With optB86b-vdW, we obtain for Na2AcYSe4 (P2/m) a hole effective mass mh* harmonically averaged over directions of 0.551 m_0. Calculations on ZrWSSe3 (P3m1) with GFN1-xTB (tight binding) (remark: doubtful: it relaxed to a cell whose proportions differ from the given one's by over 8%; without LO-TO splitting) yield a highest optical phonon frequency at Γ of 337 cm-1.